Q: What does r²SCAN give for Au2RhLa (space group I4/mmm, tetragonal)?
A: The electric field gradient (EFG) V_zz at lanthanum nuclei is -12.0 ×10²¹ V/m², the asymmetry parameter η of the La EFG tensor is 0.00, the La NQCC (absolute value) is 59.9 MHz, the highest-frequency La NQR line is 12.8 MHz, the electric field gradient (EFG) V_zz at rhodium nuclei is -14.2 ×10²¹ V/m² and the asymmetry parameter η of the Rh EFG tensor is 0.00.

Q: What does r2SCAN+rVV10 give for Gd2I5 (space group P21/m, monoclinic)?
A: The average Bader volume per Gd atom is 20.1 Å3 and the average Bader volume per I atom is 43.8 Å3.

Q: What does r2SCAN+rVV10 give for BiCaLiCl6 (space group P-31c, trigonal)?
A: The electron band mass is 2.30 m₀.

Q: What does r²SCAN give for HgB4O7 (space group Pmn21)?
A: The hull distance is 34 meV per atom, the atomization energy per atom is 5.95 eV atom⁻¹, the mass density is 6.01 g cm⁻³ and the formation energy per atom including spin-orbit coupling is -2.182 eV atom⁻¹.

Task: estimate the r²SCAN result for Pa2ZnAcN5 (space group I4/mcm, tetragonal).
Answer: average volume per atom 14.1 Å³/atom

Q: What does r²SCAN give for AgNi9Ta2 (space group P4/mmm, tetragonal)?
A: The average volume per atom is 12.0 Å³/atom.

Task: estimate the r²SCAN result for AuSc4GeC2 (space group P-6m2, hexagonal).
Answer: average Bader volume per Sc atom 10.4 Å3, average Bader volume per Au atom 27.9 Å3, average Bader volume per Ge atom 28.6 Å3 and average Bader volume per C atom 17.7 Å3

Task: estimate the r2SCAN+U result for jarosite-type KFe3Se2O14H6.
Answer: first-neighbor distance r(H–O) 0.97 angstrom, first-neighbor distance r(Se–O) 1.63 angstrom, first-neighbor distance r(Fe–O) 1.99 angstrom and first-neighbor distance r(K–O) 2.89 angstrom